{"formula": "LaFe2Si2N", "sg": "Cmmm", "xc": "DFT (r2SCAN)", "remark": "not the ground state; doubtful: it includes the strain energy of another functional's geometry", "energy of formation [eV per atom]": -0.41}
{"formula": "PbSnBi2", "sg": "Fm-3m", "xc": "DFT (PBEsol)", "energy of formation [eV per atom]": 0.04}
{"formula": "CrZr4S4", "sg": "I4/m, No. 87", "xc": "DFT (r2SCAN)", "energy of formation [eV per atom]": -1.35}
{"formula": "Ni6CrTi", "sg": "Pmm2, No. 25", "xc": "hybrid DFT (HSE06)", "remark": "doubtful: it includes the strain energy of another functional's geometry", "energy of formation [eV per atom]": -0.10}
{"formula": "Zn4RbP3", "sg": "R-3m, No. 166", "xc": "hybrid DFT (HSE06)", "remark": "doubtful: it includes the strain energy of another functional's geometry", "energy of formation [eV per atom]": -0.36}
{"formula": "YNiIn", "sg": "C2/m", "xc": "DFT (LDA)", "remark": "doubtful: it includes the strain energy of another functional's geometry", "energy of formation [eV per atom]": -0.49}
{"formula": "CuAg2Ta", "sg": "P4/mmm, No. 123", "xc": "DFT (r2SCAN)", "energy of formation [eV per atom]": 0.26}
{"formula": "RuSc4", "sg": "R-3m, No. 166", "xc": "RPA@r2SCAN", "energy of formation [eV per atom]": -0.19}
{"formula": "InAsS4", "sg": "I-4", "xc": "SCAN+rVV10", "energy of formation [eV per atom]": -0.36}
{"formula": "MgPd2Ga", "sg": "Fm-3m", "xc": "LAK", "energy of formation [eV per atom]": -0.63}
{"formula": "Li3PSe4", "sg": "Pmn2_1, No. 31", "xc": "PET-OMAD-S (machine-learned potential)", "energy of formation [eV per atom]": -0.75}
{"formula": "Li2PtY3", "sg": "P-3m1, No. 164", "xc": "DFT (r2SCAN)", "energy of formation [eV per atom]": -0.45}
{"formula": "Ag2UO4", "sg": "Cmmm", "xc": "MACE-MPA-0 (machine-learned potential)", "energy of formation [eV per atom]": -1.83}
{"formula": "SbAlO3", "sg": "Cm", "xc": "RPA@r2SCAN", "energy of formation [eV per atom]": -2.30}
{"formula": "BiZrPt16", "sg": "C2/m, No. 12", "xc": "SOGGA11", "energy of formation [eV per atom]": -0.27}
{"formula": "Mo2TaTe6", "sg": "P-6m2, No. 187", "xc": "r2SCAN+rVV10", "energy of formation [eV per atom]": -0.31}
{"formula": "Zn3Mg3Se5Te", "sg": "P3m1, No. 156", "xc": "DFT (r2SCAN)", "energy of formation [eV per atom]": -1.09}
{"formula": "RhFeLa2Ge4", "sg": "Amm2, No. 38", "xc": "TM", "remark": "doubtful: it includes the strain energy of another functional's geometry", "energy of formation [eV per atom]": -0.76}
{"formula": "Zr3Br2Cl4", "sg": "P3m1, No. 156", "xc": "BEEF-vdW", "energy of formation [eV per atom]": -1.63}
{"formula": "TlScF6", "sg": "R-3, No. 148", "xc": "RPA@r2SCAN", "remark": "doubtful: it includes the strain energy of another functional's geometry", "energy of formation [eV per atom]": -2.98}
{"formula": "Hf6CuAuAl4", "sg": "I4/mmm", "xc": "hybrid DFT (HSE06)", "energy of formation [eV per atom]": -0.33}
{"formula": "Sn2Zn4Rh8CdMg", "sg": "I4/mmm, No. 139", "xc": "SevenNet-l3i5 (machine-learned potential)", "energy of formation [eV per atom]": -0.46}
{"formula": "Zn4CsSb2As", "sg": "P4/mmm, No. 123", "xc": "hybrid DFT (HSE06)", "remark": "doubtful: it includes the strain energy of another functional's geometry", "energy of formation [eV per atom]": -0.28}
{"formula": "Mg4Rh2CoAu", "sg": "R-3m", "xc": "mBEEF", "remark": "doubtful: it includes the strain energy of another functional's geometry", "energy of formation [eV per atom]": -0.50}
{"formula": "PbCaTe2", "sg": "P4/mmm, No. 123", "xc": "DFT (LDA)", "energy of formation [eV per atom]": -1.01}
{"formula": "YGe", "sg": "P6_3/mmc, No. 194", "case": "starting from the NiAs-type structure", "xc": "vdW-DF3-opt1", "energy of formation [eV per atom]": -0.63}
{"formula": "Si7C5Ge2", "sg": "R3m", "xc": "DFT (r2SCAN)", "remark": "doubtful: it includes the strain energy of another functional's geometry", "energy of formation [eV per atom]": 0.07}
{"formula": "Cu2CaSrAs2", "sg": "P-3m1, No. 164", "xc": "WC", "remark": "doubtful: it includes the strain energy of another functional's geometry", "energy of formation [eV per atom]": -0.83}
{"formula": "Mn2InTaO6", "sg": "R3", "xc": "DFT (PBEsol)", "energy of formation [eV per atom]": -1.93}
{"formula": "Ga6TeSe2S3", "sg": "P3m1, No. 156", "xc": "BEEF-vdW", "energy of formation [eV per atom]": -0.59}
{"formula": "NbVCo6", "sg": "P-6m2", "xc": "MACE-MPA-0 (machine-learned potential)", "energy of formation [eV per atom]": -0.13}
{"formula": "Ga2Ni2Se5", "sg": "P-3m1, No. 164", "xc": "hybrid DFT (HSE06)", "remark": "doubtful: it includes the strain energy of another functional's geometry", "energy of formation [eV per atom]": -0.42}